Calculated properties

Formula; Symmetry; System; Theory; Calculated direct band gap [eV]
Ga₄AlAs₄Sb(112̄0) surface; R3m; slab thickness = 8.1 Å; DFT-r2SCAN; 1.557
Mg3S2Se; Immm; -; DFT (LDA); 2.195
AgIn₂Te₃I(010) surface; Cm; slab thickness = 8.9 Å; DFT-HSE06; 1.413
Sc₂InN₃(001) surface; Cmcm; slab thickness = 9.1 Å; DFT-r2SCAN; 1.960